formula & functional & remark & resistivity ρ at 300 K (Kubo-Greenwood) [μΩ-cm] \\
\hline
glassy Zr55Al27Ni18 & r2SCAN & a learned potential made the glass & 188 \\
W60B40 glass & r2SCAN & a learned potential made the glass & 163 \\